First-principles data

r2SCAN run on Sr4ON2 [P2/m] finished: crystal density = 3.99 g/cm³, E_hull (compound itself excluded from the hull) = 21 meV per atom, atomisation energy per atom = 4.12 eV per atom, D(E_F) = 0.13 per eV per atom
r2SCAN+rVV10 run on PtHf2S5 [C2/m] finished: crystal density = 6.84 g/cm³, E_hull (compound itself excluded from the hull) = 106 meV per atom, atomisation energy per atom = 5.74 eV per atom
r2SCAN+U run on MoGa2O6 [P-1] finished: mean atomic volume = 10.8 Å³ per atom
r2SCAN+rVV10 run on RuAs [Pnma] finished: formation energy per atom = -0.32 eV per atom
r2SCAN run on TiRhCu2O6 [R-3m] finished: magnetization M = 0.00 Bohr magnetons per atom
a test of r2SCAN+U's magnetic order (no splitting calculated) run on La4Ni3O8 (La-438) [I4/mmm] (remark: not an altermagnet) finished: average altermagnetic spin splitting (HSE06) = 0.000 eV
r2SCAN run on Cr2VC [Cmcm], (131) slab, no spin finished: surface energy γ = 3.22 J m-2
r2SCAN+rVV10 run on PtMn2Te [I4/mmm], (001) slab finished: surface energy γ = 0.20 J m-2
r2SCAN run on AgGe4As3 [P-43m], (221) surface finished: surface energy γ = 0.40 J m-2
r2SCAN+U run on ZrSc2CoO6 [R3] finished: magnetization M = 0.00 Bohr magnetons per atom
r2SCAN run on LiBO2 (lithium metaborate) [Cc] finished: formation energy per atom = -2.56 eV per atom [experimental value: LiBO2 (P21/c): formation enthalpy = -1032.2 kJ/mol (298.15 K)]
r2SCAN run on Mg2TcO4 [Imm2], (011) surface (remark: may be polar) finished: surface energy γ = 1.80 J m-2